Computed values

Q: What does DD-PBE0 on HSE06 geometries give for a nearest-neighbor Fe_{Ga}–P_{N} pair in α-gallium(III) nitride (charge 0, spin 5/2, about C3v symmetry, nucleus: Ga with 4 N at 1.93 to 1.96 Å, 2.94 Å from the atom with the most spin, mean of 3 alike) (remark: the isotropic part lacks core polarization)?
A: The ⁶⁹Ga isotropic hyperfine coupling is 7.12 MHz and the ⁶⁹Ga anisotropic hyperfine parameter b (A∥ = a + 2b) is 0.92 MHz.